First-principles data

[DFT (r2SCAN)] Lu7GeNb7WO32 in P2: shear modulus μ = 66 GPa, Young's modulus = 173 GPa
[r²SCAN+rVV10] CsTa(PO4)2 in P-3: shear modulus μ = 26 GPa, Young's modulus = 58 GPa
[DFT (r2SCAN)] orthorhombic yttrium manganese iron oxide (YMnFeO4) in Pnma: shear modulus μ = 50 GPa, Young's modulus = 133 GPa
[DFT (r2SCAN)] orthorhombic molybdenum oxide (MoO3) in Fdd2: shear modulus μ = 11 GPa, Young's modulus = 29 GPa
[DFT (r2SCAN)] orthorhombic ordered Zr3Ge0.5Si0.5 in Amm2: shear modulus μ = 50 GPa, Young's modulus = 131 GPa
[DFT (r2SCAN)] TaNi2Te2 in Pnma: shear modulus μ = 19 GPa, Young's modulus = 48 GPa
[DFT (r2SCAN)] orthorhombic W-Ni-Cu compound WNi5Cu3 in Pmmn: shear modulus μ = 87 GPa, Young's modulus = 231 GPa
[DFT (r2SCAN)] monoclinic Fe-Pd-Pt compound Fe2Pd5Pt2 in C2/m: shear modulus μ = 70 GPa, Young's modulus = 187 GPa
[r²SCAN+U+rVV10] TiNbV2O9Cl in P4/n: shear modulus μ = 34 GPa, Young's modulus = 81 GPa
[DFT (r2SCAN)] monoclinic zinc platinum oxide (Zn2PtO4) in Cm: shear modulus μ = 58 GPa, Young's modulus = 157 GPa
[DFT (r2SCAN)] orthorhombic lanthanum molybdenum nitride (LaMoN3) in Pna21: shear modulus μ = 69 GPa, Young's modulus = 181 GPa
[DFT (r2SCAN)] cubic Sc-Ni compound ScNi in Pm-3m: shear modulus μ = 49 GPa, Young's modulus = 129 GPa
[DFT-PBEsol] hexagonal La-Mg-Ni-Al compound La3Mg3Ni2Al in P-62m: shear modulus μ = 26 GPa, Young's modulus = 67 GPa
[DFT (r2SCAN)] tetragonal Co-Sn compound CoSn2 in I4/mcm: shear modulus μ = 67 GPa, Young's modulus = 165 GPa
[DFT (r2SCAN)] hexagonal Sr-Pd-Pt compound SrPd2Pt3 in P6/mmm: shear modulus μ = 71 GPa, Young's modulus = 184 GPa
[DFT (r2SCAN)] orthorhombic In2P3N7 in Cmc21: shear modulus μ = 57 GPa, Young's modulus = 147 GPa
[r²SCAN+rVV10] orthorhombic praseodymium terbium aluminum bromide (Pr3Tb3Al2Br6) in Fmmm: shear modulus μ = 32 GPa, Young's modulus = 79 GPa
[DFT (r2SCAN)] orthorhombic V-Co-Ru compound VCo2Ru in Cmcm: shear modulus μ = 114 GPa, Young's modulus = 290 GPa
[r²SCAN+rVV10] RbY21Ni14Si14Cl14 in P-3: shear modulus μ = 14 GPa, Young's modulus = 36 GPa
[r²SCAN+U] Cr5IrTa6O24 in P2/m: shear modulus μ = 107 GPa, Young's modulus = 279 GPa
[DFT (r2SCAN)] thortveitite-type Sc2Ge2O7 in C2/m: shear modulus μ = 61 GPa, Young's modulus = 161 GPa
[DFT (r2SCAN)] tetragonal terbium nickel germanide (TbNiGe) in I41md: shear modulus μ = 44 GPa, Young's modulus = 117 GPa
[DFT (r2SCAN)] orthorhombic tantalum iridium boride (TaIrB) in Pnma: shear modulus μ = 157 GPa, Young's modulus = 405 GPa
[DFT (r2SCAN)] tetragonal ZrSiSe in I4/mmm: shear modulus μ = 44 GPa, Young's modulus = 101 GPa
[DFT (r2SCAN)] orthorhombic cesium beryllium scandium selenide (CsBeScSe3) in Cmcm: shear modulus μ = 21 GPa, Young's modulus = 51 GPa
[DFT (r2SCAN)] Nb2Co2Sn in P4/mbm: shear modulus μ = 69 GPa, Young's modulus = 184 GPa
[DFT (r2SCAN)] orthorhombic Al in Immm: shear modulus μ = 38 GPa, Young's modulus = 98 GPa; vs measured: Al (Fm-3m): shear modulus 26 GPa (bulk), Young's modulus 70.6 GPa (99.5% purity)
[DFT (r2SCAN)] tetragonal titanium tungsten oxide (TiW2O6) in P42/mnm: shear modulus μ = 125 GPa, Young's modulus = 326 GPa
[r²SCAN+rVV10] orthorhombic sodium thallium tantalum oxide (NaTlTa2O7) in Imma: shear modulus μ = 94 GPa, Young's modulus = 234 GPa
[DFT (r2SCAN)] rhombohedral Sr2NBr in R-3m: shear modulus μ = 31 GPa, Young's modulus = 77 GPa
[r²SCAN+rVV10] triclinic (N2O)(SO2F2)2 in P1: shear modulus μ = 6 GPa, Young's modulus = 15 GPa
[DFT (r2SCAN)] tetragonal zinc titanium nitride (ZnTiN2) in P-4m2: shear modulus μ = 65 GPa, Young's modulus = 173 GPa